First-principles data

optB86b-vdW gives CdF6Th [Fm-3m, No. 225] an effective mass of electrons of 0.71 m0.

r2SCAN+D3(BJ) gives AcRbSeTe [R3m, No. 160] an effective mass of electrons of 0.54 m0.

r2SCAN+D4 predicts that Al2AsGa2PSb2 [Amm2, No. 38] has an effective mass of electrons of 0.15 m0.

GGA-PBEsol gives Li2Al2SSe3 [C2] an effective mass of electrons of 0.41 m0.

r²SCAN gives AsScSe3 [P2_1/m, No. 11] (remark: doubtful) an effective mass of electrons of 0.20 m0.

r²SCAN predicts that BaHfO8Sb2 [C2/m, No. 12] has an effective mass of electrons of 0.48 m0.

r2SCAN+rVV10 predicts that Cd4HgSe2Te3 [Imm2, No. 44] has an effective mass of electrons of 0.06 m0.

r²SCAN predicts that CdNa2PbS2Se2 [Fmm2, No. 42] has an effective mass of electrons of 0.23 m0.

LDA gives Ba3S2Se [P-3m1, No. 164] an effective mass of electrons of 0.38 m0.

r2SCAN+SOC predicts that AgAuBeS4Si [I-4, No. 82] has an effective mass of electrons of 0.25 m0.

optB86b-vdW predicts that Cd2Cs2SSe2 [C2/m, No. 12] has an effective mass of electrons of 0.22 m0.

LDA gives Ca2CdSeO6 [R-3] an effective mass of electrons of 0.53 m0.

HSE predicts that S2SnSr [Cm, No. 8] has an effective mass of electrons of 0.20 m0.

optB88-vdW predicts that YScIn2N4 [R-3m] (remark: doubtful) has an effective mass of electrons of 0.21 m0.

GGA-PBEsol predicts that BiLi2O4Tl [I-42m, No. 121] has an effective mass of electrons of 0.85 m0.

HLE16 gives B2GaP3 [P3m1, No. 156] an effective mass of electrons of 0.38 m0.

r²SCAN gives Mg2Zn5STe6 [R3m] an effective mass of electrons of 0.24 m0.

r²SCAN gives CaLi2SSiTe3 [Cm, No. 8] an effective mass of electrons of 0.40 m0.

HSEsol gives CdMgO3Zn [R3m, No. 160] an effective mass of electrons of 0.28 m0.

SOGGA11 predicts that Mg2SeTe [R-3m] has an effective mass of electrons of 0.27 m0.

AK13 gives AsNbRu [F-43m, No. 216] an effective mass of electrons of 0.31 m0.

mBJ gives YScSb2O8 [I-4m2] an effective mass of electrons of 0.58 m0.

GGA-PBEsol gives AlBa2NbO6 [Fm-3m, No. 225] (remark: doubtful) an effective mass of electrons of 0.96 m0.

TASK predicts that Au2BaSeSiTe3 [P1, No. 1] has an effective mass of electrons of 0.45 m0.

optB86b-vdW gives LuNbO4 [Cmcm, No. 63] an effective mass of electrons of 0.92 m0.

GGA-PBEsol gives As5GaSb4 [Cm, No. 8] an effective mass of electrons of 0.43 m0.

LDA predicts that Se2TeY2 [Immm, No. 71] has an effective mass of electrons of 0.33 m0.

GFN1-xTB (tight binding) predicts that Si9Sn [I-4, No. 82] (remark: doubtful) has an effective mass of electrons of 0.39 m0.

rSCAN gives GeHf2O8Sn [Cmmm, No. 65] an effective mass of electrons of 0.37 m0.

LDA gives AlS2Sb3Se2Te2 [Cm, No. 8] (remark: doubtful) an effective mass of electrons of 0.33 m0.

r²SCAN predicts that Ca6S5Se [P-62m, No. 189] has an effective mass of electrons of 0.51 m0.

r²SCAN gives CaSe3TeZn3 [R3m, No. 160] an effective mass of electrons of 0.16 m0.